- Rb2(SH)I [P21/m, no. 11]: r2SCAN+rVV10 electron mass (at 12° from [10−1]) 0.36 m_e, electron mass (along b) 0.37 m_e, electron mass (at 5° from [101]) 0.38 m_e
- CsHg2MnCl8 [P-1, no. 2]: r2SCAN+U+rVV10 electron mass (at 2° from c) 2.4 m_e, electron mass (at 16° from [110]) 28 m_e
- K3Pm2BiSe6 [C2/m, no. 12]: r2SCAN+rVV10 electron mass (at 6° from the normal to the ab plane) 0.68 m_e, electron mass (along b) 0.91 m_e, electron mass (at 6° from a) 0.93 m_e
- LiPaMoO4 [C2/m]: r2SCAN+U electron mass (along b) 3.2 m_e, electron mass (at 11° from a) 7.0 m_e, electron mass (at 11° from the normal to the ab plane) 14 m_e
- LuCrO2 [P2/c, no. 13]: r2SCAN+U electron mass (along c) 0.21 m_e, electron mass (along b) 0.43 m_e, electron mass (normal to the bc plane) 8.2 m_e
- GdBiO3 [Cm, no. 8]: r2SCAN electron mass (normal to the bc plane) 0.60 m_e, electron mass (along c) 0.78 m_e, electron mass (along b) 1.5 m_e
- LiRaPO4 [P31c, no. 159]: r2SCAN electron mass (in the ab plane) 0.46 m_e, electron mass (along c) 0.56 m_e
- InAl3(BO3)4 [R32, no. 155]: r2SCAN electron mass (in the ab plane) 0.57 m_e, electron mass (along c) 0.65 m_e